| crystal | symmetry | case | functional | remark | result | observed |
|---|---|---|---|---|---|---|
| ordered PtAl0.5Ga0.5 | P4/mmm | - | HSE | - | calculated E_gap 0.0 eV | - |
| SiC | P3m1 | +3% biaxial strain in the (11-20) plane | HSE | - | strain perpendicular to the (11-20) plane -0.766 % | - |
| ordered K0.5Na0.5CaClBr2 | Amm2 | - | HSE | - | polycrystalline longitudinal elastic wave velocity vl 3.048 km s⁻¹; aggregate shear-wave velocity VS 1.571 km s⁻¹; Debye temperature from elastic constants 168.4 K | - |
| YScS4 | P-1 | - | GGA-PBEsol | - | average electronic part of the relative permittivity 8.333; static refractive index n(0) averaged over directions 2.887 | - |
| Zr3V2CN4 | P3m1 | - | PET-OMat-S (machine-learned potential) | - | atomic volume 11 Å³ per atom | - |
| In6AsPS4 | C2/m | - | GGA-PBEsol | - | DOS near EF (about ±0.4 eV) 0.272 states/eV per atom; isotropic shear modulus μ (Hill approximation) 32.36 GPa; Hill Young's modulus EH 84.36 GPa; Poisson's ratio from the Hill-averaged bulk and shear moduli 0.304; polycrystalline longitudinal elastic wave velocity vl 4.390 km s⁻¹; aggregate shear-wave velocity VS 2.331 km s⁻¹ | - |
| ZrAl2 | P6/mmm | uniaxial [1-100] strain of -4.5% | AM05 | doubtful | E(ε) − E(0) 23.54 meV/atom | - |
| Sr2HfAlO6 | Fm-3m | - | GGA-PBEsol | - | room-temperature resistivity 34 μΩ-cm | - |
| Fe3Al2Sn | P-3m1 | - | LDA | - | atomic volume 12 Å³ per atom | - |
| AuPt2Zn | P4/mmm | - | PET-OMat-S (machine-learned potential) | - | atomic volume 16 Å³ per atom | - |
| Rh3Ru | Pm-3m | - | HSE | - | calculated E_gap 0.0 eV | - |
| HfMoSe2Te2 | P-3m1 | - | rVV10 | - | elastic stiffness coefficient c44 15.54 GPa; Poisson's ratio from the Hill-averaged bulk and shear moduli 0.224 | - |
| ordered BiSe0.5S0.5 | R3m | - | LDA | - | DOS near EF (about ±0.2 eV) 0.391 states/eV per atom; Fermi velocity averaged over the Fermi surface 7.104 10⁵ m/s | - |
| rhombohedral BiFeO3 | R3c | -1% equibiaxial strain in (10-10) | PET-OMat-S (machine-learned potential) | - | E(ε) − E(0) 1.323 meV/atom; average in-plane stress (σxx + σyy)/2 (tensile > 0) -1.647 GPa | - |
| LaPdP | P-6m2 | - | PET-OMAD-S (machine-learned potential) | - | lowest zone-centre optic mode frequency (negative when imaginary) 99.76 cm⁻¹ | - |
| ordered Sn0.5Ge0.25Si0.25O2 | C2/m | - | PET-MAD-S 1.6 (machine-learned potential) | without LO-TO splitting | highest Γ-point phonon frequency 828 cm⁻¹ | - |
| Ta4Nb4CoRu | Cmmm | - | r2SCAN+rVV10 | - | DOS near EF (about ±0.4 eV) 0.681 states/eV per atom; degree of spin polarisation around EF 10.12 %; maximum local spin moment 1.532 μB; enthalpy of mixing ΔH_mix from the I4/mmm end members Ta2Nb2Ru and Ta2Nb2Co -14.46 meV/atom | - |
| CsBeBrCl2 | Cc | uniaxial [100] strain of -2.4% | r²SCAN | - | E(ε) − E(0) 1.146 meV/atom; axial stress under uniaxial loading (tensile positive) -0.512 GPa | - |
| WRhCu4 | F-43m | - | HSE | - | calculated E_gap 0.0 eV | - |
| In2Ga2PSb3 | Cm | at 4.5 GPa | B1WC | - | calculated Eg (direct) 1.052 eV | - |
| Y2Ir2Cu | Immm | -4.5% uniaxial strain along [010] | HLE17 | - | calculated E_gap 0.0 eV | - |
| AgInTe2 | I-42m | -1% equibiaxial strain in (110) | r²SCAN | - | calculated Eg (direct) 1.353 eV | unstrained AgInTe2 (I-42d): smallest direct gap = 1.12 eV (300 K, absorption) |
| ordered YTe0.5Se0.5 | R3m | +1.5% uniaxial deformation along [11-20], cell otherwise fixed | BEEF-vdW | doubtful | Fermi velocity averaged over the Fermi surface 2.682 10⁵ m/s | - |
| HfZrAg10 | I4/mmm | - | LDA | - | DOS near EF (about ±0.4 eV) 0.470 states/eV per atom | - |